Calculated properties

[PET-MAD-S 1.6 (machine-learned potential)] Ta2NbC3 (001) (I4/mmm), 20.2 Å film: surface energy σ = 1.39 J m-2
[r2SCAN] HfPt2Se5Te (010) (Cm), 7.5 Å film (remark: doubtful: it includes the strain energy of another functional's geometry): surface energy σ = 0.85 J m-2
[PET-OMat-S (machine-learned potential)] YInTeSe (11-20) (R3m), 8.4 Å film: surface energy σ = 0.42 J m-2
[PBEsol] FeB-type titanium monosilicide (100) (Pnma), 12.9 Å film: surface energy σ = 2.61 J m-2